Calculated properties

Crystal & Symmetry & System & Method & Remark & Result \\
\hline
divanadium nitride & P-31m, trigonal & one O atom captured by the V monovacancy & r2SCAN+rVV10 on rescaled r2SCAN geometries & not checked against measurements & log10 of the vacancies per host atom needed to trap half of the O (100 °C) -15.1; log10 of the vacancies per host atom needed to trap half of the O (400 °C) -8.6; log10 of the vacancies per host atom needed to trap half of the O (800 °C) -5.5 \\
free-standing (101) slab of tetragonal (P42/nmc) ZrO$_{2}$ with 6 cation layers & - & indexed on a 3.6 × 3.6 × 5.2 Å cell, with 2 H2O taken up on each face, doped with 2 Gd for Zr and 1 O vacancy per 45 Å² cell, dopants in the outermost cation layer & one-shot HSE06 on r2SCAN+rVV10 orbitals and geometries & the same calculation in r2SCAN+rVV10 missed its lab check & segregation energy from the film's middle (negative if favorable) -0.569 eV per Gd \\
iridium dioxide & P4$_{2}$/mnm, tetragonal & vacancy-assisted In migration, substitutional on the Ir site, paired with V_Ir & optB86b-vdW on r2SCAN geometries & not checked against measurements & solute-vacancy binding energy (positive if they attract) 0.02 eV \\
three-step thermal ALD cycle Ni(dmap)2 → O$_{2}$ → CH$_{3}$OH depositing Ni on Ni(111) & - & doses: 10 Pa for 2 s then 100 Pa for 10 s then 100 Pa for 10 s, with 5 s purges, dmap: 1-dimethylamino-2-propoxide & a mean-field microkinetic model on RPBE//rev-vdW-DF2 (worse than guessing on published processes) & this model missed its lab check; the model has no sink for the precursor's carbon, so any that stays limits growth; saturation is unsure, as dense layers rebuild the surface; no growth of Ni; that may be false, as this functional puts deposition too far uphill & net Ni growth per cycle (300 °C) 0.00 atoms/nm²; net Ni growth per cycle (400 °C) 0.00 atoms/nm² \\
the reaction Ti(CH3)2Cp2* → Ti(CH3)Cp2* + CH3* on Si/Ti-terminated Ti5Si3(0001) & - & - & rev-vdW-DF2 & this method puts whole depositions too far uphill; the program warned about an electronic state; an adsorbate's ring lies on the surface, and has nearly left its metal & reaction energy (each species adsorbed separately) -3.15 eV \\
SiH$_{3}$SiHSiH$_{3}$ adsorbed on (112)-oriented, Si-terminated tetragonal WSi$_{2}$ after prior adsorption of 18.5 W atoms/nm² & - & surface cell area 1.24 nm² & optB88-vdW//rev-vdW-DF2 & the same calculation in rev-vdW-DF2 missed its lab check on clean surfaces; an adsorbate has partly split; an adsorbed state may be short-lived; the layer is metastable & formation energy (against SiH4(g) and H2(g)) -5.11 eV; change in adsorption energy from the clean surface (positive if weaker) -3.95 eV \\
clean Si(100)-p(2×2) with buckled dimers & - & C atom (bonded to 3 H and Pt; C-Pt 2.05 Å) of intact adsorbed Pt(MeCp)Me3, 0.85 nm⁻² coverage & r2SCAN+rVV10 & partly dissociated, with a bond stretched by over 18%; at best metastable, as a reacted form is lower & shortest bond length C-H 1.09 Å; longest bond length C-H 1.10 Å; height above the adsorbate-free surface's top heavy atom 1.4 Å \\
fluorinated monoclinic HfO2(-111), with 18.3 F per nm², after adding 6.1 HF per nm² & - & one impact of a neutral 50 eV Ar atom, incident along the normal, aimed at a point 0.1 Å from the highest Hf atom, on a line that passes 1.11 Å from F 1.6 Å above the top and 1.72 Å from F 1.2 Å above the top, slab at 0 K, depths below the host's highest atom, negative above it & r2SCAN molecular dynamics & the total energy wasn't well conserved; one trajectory, not a mean & kinetic energy of the projectile (at 0.8 fs) 50.02 eV; kinetic energy of the projectile (at 5 fs) 49.87 eV; kinetic energy of the projectile (at 9.2 fs) 48.40 eV; kinetic energy of the projectile (at 13.6 fs) 41.06 eV; kinetic energy of the projectile (at 18.5 fs) 29.00 eV; kinetic energy of the projectile (at 25.2 fs) 4.42 eV \\
single Al adatom at an A step (with a square microfacet) of Ti(0001) & - & - & r2SCAN+rVV10 & this method missed its lab check on barriers & hopping barrier along the step's foot 0.427 eV; barrier for descending the step by a hop, from its upper edge 1.105 eV; barrier for descending the step by exchange, from its upper edge 0.198 eV \\
hydroxylated α-cristobalite SiO$_{2}$(101) (single silanols, 4.9 OH/nm²) & - & band of the antisymmetric N-C stretch of CH3 bonded to N (mixed with the rock of CH3 bonded to N; the lower in wavenumber of 2 such; one mode per cell) at the reacting site after the step O-H* + HfCp(NMe2)3 → O-Hf(NMe2)3* + CpH, cell area 1.6 nm² & r2SCAN+rVV10 & the product may have lower forms & mean length of the stretching bonds 1.467 Å; Cartesian force constant between the bond's two atoms (along the bond) 18.5 eV/Å²; share of the named motion in the band 51 % \\
MgAl2O4 spinel & Fd-3m & interstitial Ta & HSE06 hybrid DFT & a lower state may be missing; this method missed its lab check on levels & emission width at 300 K (hole capture at charge +3) 0.84 eV \\
gaseous GaMe2(OEt) & - & name: ethoxodimethylgallium & binary-encounter-Bethe (BEB) theory on G0W0 levels//ωB97X-D3(BJ) & not checked against measurements & total electron-impact ionization cross section at 70 eV 17.2 Å²; total electron-impact ionization cross section at 100 eV 17.0 Å²; total electron-impact ionization cross section at 200 eV 13.8 Å²; total electron-impact ionization cross section at 500 eV 8.39 Å²; total electron-impact ionization cross section at 1000 eV 5.21 Å² \\
reaction Ir(C2H4)2(acac)* → Ir(C2H4)(acac)* + C2H4* on Ir(111) precovered with 5.0 C2H5 per nm² & - & 1.61 nm² cell, acac: acetylacetonate & harmonic transition-state theory on optB88-vdW//rev-vdW-DF2 & the same calculation in rev-vdW-DF2 missed its lab check on clean surfaces' barriers; DFT didn't follow the whole path; may be too fast, as any rise to the separated fragments isn't counted & log10 of the forward rate constant in s⁻¹ (200 °C) -7.3; log10 of the forward rate constant in s⁻¹ (300 °C) -3.6; log10 of the forward rate constant in s⁻¹ (400 °C) -1.0 \\
aluminum nitride & - & missing Al atom next to S on the N site (V$_\text{Al}$–S$_\text{N}$), charge -1, spin 1/2, about C1 symmetry, nucleus: N with 3 Al at 1.87 to 1.89 Å, with the most spin & r2SCAN on HSE06 geometries & in a test radical the isotropic part was over 25% off the all-electron value & isotropic ¹⁴N hyperfine coupling a 52.6 MHz; axial ¹⁴N hyperfine coupling b (A∥ = a + 2b) 37.0 MHz \\
clean GaAs(111)A-2×2 & - & neutral Se atom on As's site, 1.66 nm² cell & HSE06-D3(BJ)//r2SCAN+rVV10 & r2SCAN+rVV10 missed its lab check; includes a rearrangement of the surface; may include the trapping of the dopant's carrier & segregation energy from the sixth atomic layer to the second atomic layer (a fourfold site) (negative if favourable) -0.22 eV \\
4H-silicon carbide & P6$_{3}$mc, hexagonal & Ru interstitial (Ru$_\text{i}$), 4H stacking, Q = +1 e, electron spin 1/2, symmetry ≈ Cs & DD-PBE0 on HSE06 geometries & - & net spin on all the C atoms 0.19 electrons; net spin on all the Ru atoms 0.50 electrons; net spin on all the Si atoms 0.31 electrons \\
initially bare rutile-phase SnO$_{2}$(110) with O replaced by Br (2 Br per O) at an areal density of 2.3 O nm⁻² & - & 1.29 nm² surface cell & r2SCAN+rVV10 & sensitive to the slab's thickness & number of broken back bonds in the cell 0 \\
β-gallia & C2/m, monoclinic & Fe on the Ga site next to Cl on the O site (Fe$_\text{Ga}$–Cl$_\text{O}$), charge +1, spin 5/2, on the O site with 3 Ga at a mean 1.91 Å and the Ga site with 6 O at a mean 2.00 Å, about C1 symmetry, nucleus: O with 2 Ga at 1.84 to 1.85 Å and 1 Fe at 1.93 Å, 1.93 Å from the atom with the most spin & HSE06 hybrid DFT & - & net p spin on the atom (in its PAW sphere) 0.100 electrons \\
aqueous GeH(OH)$_{2}$-SiH$_{3}$ + HF + H$_{3}$O⁺ reaction (Ge–Si cleavage, SiGe cluster model) & - & associative reaction path, 1 M etchant as a preformed complex, 3 added explicit waters & PBE0-D3(BJ)/SMD//B3LYP-D4 & this method missed its lab check; the change with temperature is unreliable; ωB97M-V's barriers for Ge and SiGe are far above those from measured etch rates & log10 of the Eyring rate per bond in s⁻¹ (80 °C, 1 mol/L of preassociated etchant) -13.6 \\
the reaction AlCl3* → AlCl2* + Cl* on Al/Ni-terminated NiAl(110) precovered with 22.4 Ni per nm² & - & 0.94 nm² cell & RPBE//rev-vdW-DF2 & the surface itself rearranges; the program warned about an electronic state; the layer rearranges into a higher form than its reference, and a lower one may exist & activation barrier from the adsorbed reactant 0.70 eV \\
the aqueous cleavage of the Si-Si bond of SiH(OH)2-SiH3 (a cluster model of silicon) by water (helped by H3PO4) & - & 3 further explicit waters, etchant at 1 mol/L, an alternative to the lowest path found, associative path & PBE0-D3(BJ)/SMD//B3LYP-D4 & this method missed its lab check & Gibbs energy barrier at 25 °C (largest rise from the reactants or any minimum reached first) 98.8 kJ/mol \\
single vanadium adatom supported on monolayer SnS$_{2}$ in the 1T phase & - & - & transition-state theory on HSE06//r2SCAN+rVV10 & the same calculation in r2SCAN+rVV10 missed its lab check on barriers; the program warned about an electronic state; may depend on the cell and k-mesh; the prefactor is assumed, and may be tenfold off & rate per path of hopping in the easiest direction (25 °C) 4.1e-07 s⁻¹; rate per path of hopping in the easiest direction (100 °C) 0.0036 s⁻¹; rate per path of hopping in the easiest direction (250 °C) 130 s⁻¹; rate per path of hopping in the easiest direction (400 °C) 45000 s⁻¹ \\
P6_3mc InN with a substitutional Si_In concentration of 8.9×10²⁰ cm⁻³ (2.78% of In sites) & - & periodic neutral impurities, r2SCAN lattice of the undoped host, spin-orbit coupling neglected & LAK on r2SCAN geometries & not checked against measurements & band velocity relative to the undoped band's (corrected for the array's band folding, at the Fermi surface) 0.99; spectral weight kept by the unfolded band (at the Fermi surface) 95 %; share of the band on Si (at the Fermi surface) 0.7 %; share of the band on the replaced atom before doping (at the Fermi surface) 1.1 % \\
a-In–Ga–Zn–O with cation ratio In:Ga:Zn = 5:1:6 & - & O atom (bonded to 2 In and 2 Zn; 2.91 Å from the defect) at an O vacancy holding one H (charge -1; as H on metal; the missing O was bonded to 1 In, 1 Ga and 2 Zn; nearest metals Ga at 1.5 Å, Zn at 1.9 Å, In at 2.0 Å, Zn at 2.7 Å and Zn at 2.8 Å) & HSE06 on r2SCAN geometries & such values missed their lab check; a learned potential made the glass; it may ionize in a larger cell; metals trap two of the electrons, and in HSE06 such forms are almost never as stable as charge +1 & quadrupole coupling C_Q of ¹⁷O 1.28 MHz \\
monoclinic zirconium oxide & - & Ti on the Zr site next to C on the O site (Ti$_\text{Zr}$–C$_\text{O}$), most stable geometry for each charge state & r2SCAN meta-GGA & not checked against measurements & lowest principal value of the elastic dipole (positive if it expands the crystal) (charge +2, Fermi level at the valence band top) -7.5 eV; middle principal value of the elastic dipole (positive if it expands the crystal) (charge +2, Fermi level at the valence band top) -6.4 eV; highest principal value of the elastic dipole (positive if it expands the crystal) (charge +2, Fermi level at the valence band top) 1.8 eV \\
Ta(CH$_{3}$)$_{3}$Cl$_{2}$* ⟶ Ta(CH$_{2}$)(CH$_{3}$)$_{2}$Cl$_{2}$* + H* on a 17.2 nm⁻² H-precovered, Al-terminated Al$_{3}$Ta(110) surface & - & surface cell area 1.4 nm² & harmonic transition-state theory on rev-vdW-DF2 & this method missed its lab check on clean surfaces' barriers; the surface itself rearranges; the layer rearranges into a higher form than its reference, and a lower one may exist; the search may have missed a lower arrangement of the layer; may include a further rebuilding of the surface; a lower path may have been missed; may be too fast, as any rise to the separated fragments isn't counted & log10 of the forward rate constant in s⁻¹ (200 °C) -2.3; log10 of the forward rate constant in s⁻¹ (300 °C) 0.0; log10 of the forward rate constant in s⁻¹ (400 °C) 1.7; log10 of the reaction probability per collision from the gas (300 °C, if the layer doesn't block it) -13.1 \\
rutile titania & P4$_{2}$/mnm, tetragonal & missing O atom next to Al on the Ti site (V$_\text{O}$–Al$_\text{Ti}$), q = +1 & r2SCAN meta-GGA & - & Bader charge of O (one atom 3.5 Å from the defect's centre) -1.20 e; Bader charge of O (mean over 2 atoms 4.8 Å from the defect's centre) -1.11 e \\
Ru(0001)-(1×1)-H with H in all fcc hollows & - & C atom (in a molecule with no bond to the surface; bonded to H, O and C) of intact adsorbed benzaldehyde, 0.99 nm⁻² coverage & r2SCAN on r2SCAN+rVV10 geometries & a charge-transfer final state, so the main line may lie higher & Bader charge of C (with the core hole, counting its charge) -0.19 e; adsorbate's gain of Bader electrons with the core hole (which overstates the charge transfer) 0.86 \\
one F atom on free-standing monolayer H-phase WSe$_{2}$ with the closest cross-face pair of Se vacancies & - & - & rev-vdW-DF2 on r2SCAN+rVV10 geometries & r2SCAN+rVV10 missed the one such barrier measured; bonds of the sheet break open; only between two bound sites, not for getting free; leaving the opening costs more; partly strain, at r2SCAN+rVV10's lattice constant & barrier to pass through the sheet from where it lands 2.14 eV \\
a-Ga-Zn-O (cation ratio Ga:Zn = 1:2) & - & Ga atom (bonded to 4 O; 3.35 Å from the defect) at an O vacancy (charge +2; the missing O was bonded to 2 Ga and 1 Zn; nearest metals Zn at 2.8 Å, Ga at 2.9 Å, Ga at 3.0 Å, Zn at 3.0 Å and Ga at 3.3 Å) & HSE06 on r2SCAN geometries & such values missed their lab check; a learned potential made the glass; includes a lasting rearrangement of the glass & quadrupole coupling C_Q of ⁷¹Ga 15.2 MHz \\
SiF$_{4}$* → SiF$_{3}$* + F* (MnP-type RhSi(011), b < a < c, Si-terminated, precovered with 15.2 Si nm⁻²) & - & surface cell area 1.58 nm² & rev-vdW-DF2 & - & Si-F distance in the transition state (breaking bond) 1.76 Å; magnitude of the transition state's imaginary frequency (rigid slab) 108 cm-1; net Bader charge on the adsorbate in the transition state -0.47 e; zero-point correction to the forward barrier -0.05 eV \\
the reaction H2* + Cl* → HCl* + H* on Si-terminated NiSi2(111) precovered with 9.5 Cl per nm² & - & 1.15 nm² cell & r2SCAN+rVV10//rev-vdW-DF2 & the same calculation in rev-vdW-DF2 missed its lab check on clean surfaces' barriers; the surface itself rearranges; the barrier may be too high, as the path starts above the reactants' lowest state; the layer rearranges into a higher form than its reference, and a lower one may exist; DFT didn't follow the whole path & activation barrier from the separately adsorbed reactants 1.93 eV; reverse activation barrier from the separately adsorbed products 2.09 eV \\